Calculations on BaS2O (Aea2) with LDA (remark: doubtful: it includes the strain energy of another functional's geometry) yield an energy of mixing from BaO3 and BaS3 in the Aea2 structure of 117.1 meV/atom. Calculations on Pd8Al7Ga (Cmmm) (mid pair) with HSE06 yield a density of states within about 0.4 eV of the Fermi level of 0.283 states/eV per atom. With LC-ωPBE, we obtain for a neutral Cl interstitial in Sc7CoCl12 (R-3) (40-atom cell) a net spin moment of the cell of 1 μB and a largest spin moment on one atom of 0.419 μB. With r²SCAN, we obtain for the neutral point defect V_Bi in anti-ThCr2Si2-type La2BiO2 (cell size N_atoms = 25) a density of states within about 0.4 eV of the Fermi level of 0.219 states/eV per atom. With LDA, we obtain for the neutral point defect V_Sn (site 3 of 4) in SiSn (P3m1) (32-atom simulation cell, Sn-rich chemical potentials) a defect formation energy of 2.21 eV. With r2SCAN+rVV10, we obtain for Cu3AsS4 (I-42m) a density of states within about 0.4 eV of the Fermi level of 0.168 states/eV per atom. With rVV10, we obtain for TaMoS4 (P1) a density of states within about 0.4 eV of the Fermi level of 0.498 states/eV per atom. With HSE12s, we obtain for the (010) face of BiInSe3 (Pnma) (8.2 Å thin film) (remark: doubtful: the step to a band edge, which was taken from another method's bands, may not hold here) a theoretical smallest direct gap of 2.234 eV. With r²SCAN, we obtain for the (010) face of HfMnO4 (P2/c) (10.3 Å thin film) (remark: not the ground state) an ionization energy of 7.49 eV. Calculations on a neutral Mg-on-Co antisite in MgRhCoSi (F-43m) (32-atom cell, from the pure elements) with PBEsol yield a defect formation energy of 1.58 eV. With HSE06, we obtain for the (001) face of HfNbAg (P4/nmm) (9.6 Å thin film) a theoretical band gap of 0.00 eV. With r²SCAN, we obtain for the point defect P_As (4-fold site) in Ca2TiRh4As3 (P-4m2) (1 in every 9 substituted) a lattice constant a of 4.041 Å, a lattice constant c of 10.74 Å, a mean distance from the doped site to its 4 nearest neighbours of 2.431 Å and a change in volume per atom of -0.733 %.